Q: What does DFT (LDA) give for Ag2Au2Ca2GeSi3 in #5 (remark: doubtful: it includes the strain energy of another functional's geometry)?
A: The enthalpy of mixing ΔH_mix from the I-4m2 end members CaAuAgGe2 and CaAuAgSi2 is -0.692 meV atom⁻¹.